Compound & System & Method & Result \\
\hline
gas-phase reaction Ru(cyclo[CHCHCHCHN])(EtCp) + Si(NH2)4 → Ru(NHSi(NH2)3)(EtCp) + cyclo[CHCHCHCHNH] & second reactant: a molecular model of an amino group; surface modeled: silicon nitride & ωB97X-D3(BJ) & Ru–N bond distance (reacting bond, first reactant) 2.18 angstrom; Mayer's bond order for the reacting ruthenium-nitrogen bond in the first-listed reactant 0.42; q_Hirshfeld(Ru) in the first reactant 0.31 e; bond distance d(H–N) (reactant 2, reacting bond) 1.01 angstrom; BO_Mayer(H–N) of the reacting bond in reactant 2 0.95 \\
gaseous Ru(Me-amd)(CO)2 & name: dicarbonyl(N,N'-dimethylacetamidinato)ruthenium & ωB97X-D3(BJ) & r(Ru-N) (center to ligand) 2.110 angstrom; r(Ru-C) (center to ligand) 1.878 angstrom; angle C-Ru-C 91 deg; min ∠C-Ru-N 103 deg; θ_max(C–Ru–N) 166 deg; angle N-Ru-N 62 deg \\
gaseous Ru(Me-amd)2 & Me-amd: N,N'-dimethylacetamidinato & PBE0-D3(BJ) & Ru-L bond length (L bound through N) 2.051 angstrom; intrinsic atomic orbital charge on the central Ru 0.67 e; q(Ru) of the central atom from Bader analysis 0.97 e \\
reactant complex of the gas-phase reaction Ru(cymene) + Si(OH)(NH2)3 → RuH(OSi(NH2)3)(cymene) & triplet; second reactant: a molecular model of a silanol on nitride; surface modeled: silicon nitride; cymene: p-cymene & ωB97X-D3(BJ) & bond length d_Ru–N of the additional bond between the two reacting species 2.24 angstrom; Mayer bond order of the additional Ru–N bond between the two reactants 0.37; Hirshfeld partial charge summed over the first reactant's atoms -0.07 e; spin density summed over the first reactant's atoms 1.91 \\